Computed values

One impact of a neutral 50 eV Ar atom on bare TiN(100) surface (incident at 75° from the normal, on a line that passes 1.63 Å from N at the top and 1.45 Å from Ti 0.2 Å below the top, slab at 0 K, depths below the host's highest atom, negative above it) was studied in r²SCAN molecular dynamics (remark: one trajectory, not a mean), where its projectile kinetic energy at 0.8 fs equals 50.02 eV, its projectile kinetic energy at 5 fs equals 49.98 eV, its projectile kinetic energy at 9.2 fs equals 49.91 eV, its projectile kinetic energy at 13.4 fs equals 49.90 eV, its projectile kinetic energy at 17.6 fs equals 49.83 eV and its projectile kinetic energy at 21.8 fs equals 49.78 eV. Within r²SCAN molecular dynamics, one impact of a neutral 50 eV Ar atom on rearranged form of amorphous Si3N4 with NH2 and NH (incident along the normal, on a line that passes 1.32 Å from N 3.1 Å below the top and 1.86 Å from N 2.8 Å below the top, slab at 0 K, depths below the host's highest atom, negative above it) (remark: one trajectory, not a mean; a learned potential made the glass) is found to have a projectile kinetic energy at 25.9 fs of 13.24 eV, a projectile kinetic energy at 32.7 fs of 3.44 eV, a projectile kinetic energy at 60.8 fs of 4.42 eV, a projectile kinetic energy at 107.5 fs of 1.60 eV, a projectile kinetic energy at 176.9 fs of 1.55 eV and a projectile kinetic energy at 219.8 fs of 1.73 eV.